RPBE//rev-vdW-DF2 predicts that Ir(CH₂CHCH₂)(CO)₃* dissociation into Ir(CH₂CHCH₂)(CO)₂* and CO* on O-precovered Ir(111) (7.4 O/nm²) (slab cell with a surface area of 1.61 nm²) (remark: the clean surface's value is doubtful) has a difference in gas-referenced transition-state energy between the covered and clean surfaces (covered − clean) of 1.63 eV. RPBE//rev-vdW-DF2 gives the reaction Ni(iPr-dad)2* → Ni(CH3CH(CH3)NCHCHNC(CH3)CH3)(iPr-dad)* + H* on Ni/Si-terminated NiSi(111) precovered with 2.6 Si per nm² (1.54 nm² cell, iPr-dad: 1,4-diisopropyl-1,4-diazabutadiene) (remark: DFT didn't follow the whole path; it binds differently on the clean surface) a difference in gas-referenced transition-state energy between the covered and clean surfaces (covered − clean) of 0.59 eV. r2SCAN+rVV10//rev-vdW-DF2 gives the reaction AlH3(N(CH3)3)* → AlH3* + N(CH3)3* on Al/Ir-terminated IrAl(110) precovered with 6.8 Cl per nm² (slab cell with a surface area of 1.02 nm²) (remark: the same calculation in rev-vdW-DF2 missed its lab check on clean surfaces' barriers) a difference in gas-referenced transition-state energy between the covered and clean surfaces (covered − clean) of 0.63 eV. r2SCAN+rVV10//rev-vdW-DF2 predicts that the ALD surface step HCl* + O* → OH* + Cl* on Ru(0001) with 9.8 nm⁻² of preadsorbed O (slab cell with a surface area of 1.02 nm²) (remark: the same calculation in rev-vdW-DF2 missed its lab check on clean surfaces' barriers; the clean surface's value is doubtful) has a difference in gas-referenced transition-state energy between the covered and clean surfaces (covered − clean) of 0.84 eV. optB88-vdW//rev-vdW-DF2 predicts that the reaction Ti(CH3)2Cp2* → Ti(CH3)2(Cp)* + (Cp)* on Si-terminated C54-TiSi2(111) precovered with 7.7 CH3 per nm² (slab cell with a surface area of 1.82 nm²) (remark: the same calculation in rev-vdW-DF2 missed its lab check on clean surfaces' barriers; the surface itself rearranges; only an estimate, as no saddle converged; it binds differently on the clean surface) has a difference in gas-referenced transition-state energy between the covered and clean surfaces (covered − clean) of 1.74 eV. RPBE//rev-vdW-DF2 gives the reaction Si2Cl6* → 2 SiCl3* on Si-terminated CoSi2(111) precovered with 1.3 iPr-amd per nm² (1.49 nm² cell, iPr-amd: N,N'-diisopropylacetamidinate) (remark: only an estimate, as no saddle converged; the clean surface's cell may differ in width; the clean surface's value is doubtful; it binds differently on the clean surface) a difference in gas-referenced transition-state energy between the covered and clean surfaces (covered − clean) of 1.28 eV. rev-vdW-DF2 gives H₂O(ads) → OH(ads) + H(ads) on acetylacetonate-covered Mo(110) (2.3 ligands/nm²) (1.75 nm² cell, acac: acetylacetonate) (remark: this method missed its lab check on clean surfaces' barriers; the layer has a lower arrangement that the search missed; the barrier may be too high, as the path starts above the reactants' lowest state; the clean surface's cell may differ in width) a difference in gas-referenced transition-state energy between the covered and clean surfaces (covered − clean) of 0.18 eV. rev-vdW-DF2 predicts that the reaction Al(CH3)2Cl* → Al(CH3)Cl* + CH3* on Al/Rh-terminated RhAl(110) precovered with 7.9 CH3 per nm² (1.01 nm² cell) (remark: this method missed its lab check on clean surfaces' barriers; it binds differently on the clean surface) has a difference in gas-referenced transition-state energy between the covered and clean surfaces (covered − clean) of 3.50 eV. rev-vdW-DF2 predicts that the dissociation of adsorbed CoH(PF₃)₄ into adsorbed Co(PF₃)₄ and H on Co/Si-terminated CoSi(100) at a preadsorbed Si coverage of 14.1 nm⁻² (slab cell with a surface area of 1.56 nm²) (remark: this method missed its lab check on clean surfaces' barriers; the surface itself rearranges; the clean surface's value is doubtful) has a difference in gas-referenced transition-state energy between the covered and clean surfaces (covered − clean) of 0.01 eV. r2SCAN+rVV10//rev-vdW-DF2 gives SiH₃CH₃(ads) → SiH₂CH₃(ads) + H(ads) on MoSi₂(112) (tetragonal, Si termination, Br precoverage 6.5 nm⁻²) (slab cell with a surface area of 1.24 nm²) (remark: the same calculation in rev-vdW-DF2 missed its lab check on clean surfaces' barriers; the layer has a lower arrangement that the search missed; the surface itself rearranges; the layer rearranges into a higher form than its reference, and a lower one may exist; it binds differently on the clean surface) a difference in gas-referenced transition-state energy between the covered and clean surfaces (covered − clean) of 0.77 eV. r2SCAN+rVV10//rev-vdW-DF2 gives bond scission in SiH₄* yielding SiH₃* + H* on Si-terminated Mo₃Si(110) after adsorption of an additional 8.9 Si atoms nm⁻² (slab cell with a surface area of 1.35 nm²) (remark: the same calculation in rev-vdW-DF2 missed its lab check on clean surfaces' barriers; it binds differently on the clean surface) a difference in gas-referenced transition-state energy between the covered and clean surfaces (covered − clean) of 1.44 eV. rev-vdW-DF2 predicts that TiCl* decomposition into Ti* and Cl* on the Al-terminated (110) surface of Al₃Ti precovered with 10.7 C atoms per nm² (slab cell with a surface area of 1.4 nm²) (remark: this method missed its lab check on clean surfaces' barriers; the layer has a lower arrangement that the search missed; the surface itself rearranges; may include a further rebuilding of the surface) has a difference in gas-referenced transition-state energy between the covered and clean surfaces (covered − clean) of -2.85 eV. optB88-vdW//rev-vdW-DF2 gives the reaction CH3OH* → CH2OH* + H* on Rh(211) precovered with 1.7 (MeCp) per nm² (1.78 nm² cell) (remark: the same calculation in rev-vdW-DF2 missed its lab check on clean surfaces' barriers; the layer has a lower arrangement that the search missed; the clean surface's cell may differ in width) a difference in gas-referenced transition-state energy between the covered and clean surfaces (covered − clean) of 0.09 eV. RPBE//rev-vdW-DF2 predicts that the reaction WOF4* → WF4* + O* on Si-terminated tetragonal WSi2(112) precovered with 3.2 N(CH3)2 per nm² (1.24 nm² cell) (remark: the barrier may be too high, as the path starts above the reactants' lowest state; the surface itself rearranges; a lower path, on which other bonds change too, may exist; only an estimate, as no saddle converged; the clean surface's value is doubtful; further bonds break past the saddle) has a difference in gas-referenced transition-state energy between the covered and clean surfaces (covered − clean) of 0.15 eV. RPBE//rev-vdW-DF2 gives the reaction H2* → 2 H* on Al-terminated γ-TiAl(110) precovered with 7.3 I per nm² (slab cell with a surface area of 1.37 nm²) (remark: the surface itself rearranges; counts from the reactant's rearranged layer; the search may have missed a lower arrangement of the layer; may include a further rebuilding of the surface; the saddle is mainly another motion than the bond's breaking; it binds differently on the clean surface) a difference in gas-referenced transition-state energy between the covered and clean surfaces (covered − clean) of 0.01 eV. rev-vdW-DF2 predicts that the cleavage of adsorbed CH₂CO to adsorbed CH₂ plus adsorbed CO on Si-terminated MnP-type RhSi(011) (b < a < c) precovered to 15.2 Si per nm² (slab cell with a surface area of 1.58 nm²) (remark: this method missed its lab check on clean surfaces' barriers; the clean surface was searched harder than the layer) has a difference in gas-referenced transition-state energy between the covered and clean surfaces (covered − clean) of 0.70 eV. rev-vdW-DF2 gives Al(CH₃)₂Cl* dissociation to Al(CH₃)Cl* + CH₃* on the Al termination of θ-CuAl₂(001) at a precoverage of 6.8 I atoms nm⁻² (slab cell with a surface area of 1.46 nm²) (remark: this method missed its lab check on clean surfaces' barriers; the saddle has no imaginary mode on a rigid slab; the surface itself rearranges; the layer rearranges into a higher form than its reference, and a lower one may exist; it binds differently on the clean surface) a difference in gas-referenced transition-state energy between the covered and clean surfaces (covered − clean) of 1.77 eV. RPBE//rev-vdW-DF2 predicts that the reaction Si3H8* → SiH3SiH2* + SiH3* on Si-terminated IrSi(011) (axes b < a < c) precovered with 8.9 Cl per nm² (slab cell with a surface area of 1.57 nm²) (remark: only an estimate, as no saddle converged; it binds differently on the clean surface; the clean surface's value is doubtful) has a difference in gas-referenced transition-state energy between the covered and clean surfaces (covered − clean) of 2.38 eV. r2SCAN+rVV10//rev-vdW-DF2 predicts that Ta(CH₃)₃Cl₂_ad → Ta(CH₃)₂Cl₂_ad + CH₃_ad on H-precovered TaSi₂(10-12) (Si-term., 13.8 H_ad/nm²) (slab cell with a surface area of 1.53 nm²) (remark: the same calculation in rev-vdW-DF2 missed its lab check on clean surfaces' barriers; the surface itself rearranges; it binds differently on the clean surface) has a difference in gas-referenced transition-state energy between the covered and clean surfaces (covered − clean) of 1.28 eV. RPBE//rev-vdW-DF2 gives the reaction Ni(acac)2* → Ni(CH3C(O)CC(CH3)O)(acac)* + H* on Al/Ni-terminated NiAl(110) precovered with 1.8 CH3CH(CH2)CH3 per nm² (1.64 nm² cell, acac: acetylacetonate) a difference in gas-referenced transition-state energy between the covered and clean surfaces (covered − clean) of 0.23 eV.